Simulation summary

According to r2SCAN with half a core hole, an O atom (neighbours Ga at 1.87 Å (which has 4 O), Ga at 1.92 Å (5 O), In at 2.10 Å (6 O); 2.48 Å from the defect) at an O vacancy (charge +2; the missing O was bonded to 1 In and 2 Ga; nearest metals Ga at 2.1 Å, In at 2.2 Å, Ga at 2.6 Å, Ga at 2.8 Å and In at 3.6 Å) in amorphous In-Ga oxide (In:Ga = 2:1) (remark: such values missed their lab check; a learned potential made the glass; includes a lasting rearrangement of the glass) has a shift in the O K-edge absorption threshold with respect to the same atom without the defect of 0.24 eV and an O K-edge XANES centroid shift (same atom, with defect minus without) of 0.11 eV.
At the PBE0-D3(BJ)//ωB97X-D3(BJ) level, the gas-phase dissociative ionization e⁻ + MgCp(OtBu) → Mg(OtBu)⁺ (rearranged) + Cp + 2 e⁻ (remark: not checked against measurements) shows a thermochemical threshold at 0 K of 10.52 eV.
At the ωB97M-V/C-PCM//B3LYP-D4 level, the aqueous oxidation of the Si-H bond of SiH(SiH3)2-H (a cluster model of silicon) by H2O2 (1 further explicit water, etchant at 1 mol/L, multistep oxidation) (remark: this method missed its lab check) shows a Gibbs free energy of association of the separated reactants into the reactant complex at 25 °C of 35.7 kJ mol⁻¹, a Gibbs energy of activation Δ‡G for TS1 measured from the isolated reactants (formation of the Si-O bond, 25 °C) of 151.6 kJ mol⁻¹, a ΔG_IM relative to the sum of the isolated reactants (adduct intermediate, T = 25 °C) of 146.6 kJ mol⁻¹, a Gibbs free energy change from the free reactants to the second transition state (H–O bond forms as the Si–H and O–O bonds break) at 25 °C of 159.5 kJ mol⁻¹ and a ΔG of the product complex vs. separated reactants (25 °C) of -382.3 kJ mol⁻¹.
At the rev-vdW-DF2 level, COH(a) → CO(a) + H(a) on HfN(100)-Hf/N shows a r(O···H) of the scissile bond in the transition structure of 1.29 Å, an imaginary frequency of the transition state (magnitude, rigid slab) of 1456 1/cm, a q_ads(TS), net Bader charge of -0.88 e and a ZPE correction to E_a,fwd of -0.16 eV.